Simulation summary

compound; space group; case; functional; remark; mean electron mass [m_e]; experiment
SnGe2N4; R3m; applied [1-100]–[11-20] shear of +3.6%; DFT (PBEsol); -; 0.15; -
barium strontium antimonide BaSr2Sb2; Cmc2_1; -; PBE+D3; doubtful: it relaxed to a cell whose proportions differ from the given one's by over 8%; 0.25; -
lithium silver aluminum oxide Li2AgAl3O6; C2/m; -; PW91; -; 0.45; -
perovskite RbMnF3; Pm-3m; -; DFT (PBEsol); -; 0.47; -
Ga4Te3S; P3m1; -; PBE+D3; -; 0.22; -
Si8CGe7; C2; biaxially strained by +0.75% in the (001) plane; DFT (PBEsol); doubtful: the gap is so narrow that the bands may be inverted; 0.28; -
SiO2; I-4m2; -1.5% biaxial strain in the (100) plane; WC; -; 0.97; SiO2 (amorphous): electron mass = 0.5 m_e (film, tunnelling effective mass, thermally grown thin oxide, Fowler-Nordheim tunnelling)
CdZn2S2Se; P3m1; biaxially strained by -1.2% in the (0001) plane; DFT (PBEsol); -; 0.11; -
Sr2HfGeO6; Fm-3m; -; r2SCAN meta-GGA; -; 0.90; -
titanium ruthenium telluride TiRuTe; F-43m; at the lattice parameters of TiFeTe; r2SCAN meta-GGA; -; 0.56; -
Al2PAs; P3m1; uniaxial strain ∥ [0001]: +3%; RPBE; -; 0.35; -
Cs2LiSbI6; Fm-3m; biaxially strained by -0.75% in the (001) plane; DFT (PBEsol); -; 0.33; -
cadmium mercury chloride CdHgCl4; C2/m; -; DFT (PBE); -; 0.42; -
TiSi2O6; C222; -; DFT (PBE); doubtful; 3.41; -
Al6As5Sb; P3m1; -; GLLB-SC; -; 0.34; -
barium hafnium titanium oxide Ba3HfTi2O9; Pmm2; -; DFT (PBE); -; 0.80; -
cadmium indium aluminum oxide Cd3InAlO6; R3m; -; r2SCAN meta-GGA; -; 0.15; -
B4N3P; P-6m2; -; DFT-LDA; -; 0.08; -
Sn2Ge2Se5S3; -; ultrathin sheet, biaxially strained in plane by +1.2%; DFT-LDA; -; 0.37; -
bismuth tantalum oxide BiTaO4; Cmc2_1; uniaxial strain ∥ [100]: +1.5%; DFT (PBE); -; 0.84; -
lithium titanium molybdenum oxide Li2TiMoO6; R3; -; DFT (PBEsol); doubtful; 1.56; -
Sc2Ge2Se5; P-3m1; -; rev-vdW-DF2; -; 0.24; -
SnGeSi14; P-42m; -; vdW-DF-C09; doubtful: the gap is so narrow that the bands may be inverted; 0.27; -
scandium indium aluminum nitride ScInAl2N4; P3m1; biaxially strained by -0.75% in the (11-20) plane; rSCAN; -; 0.31; -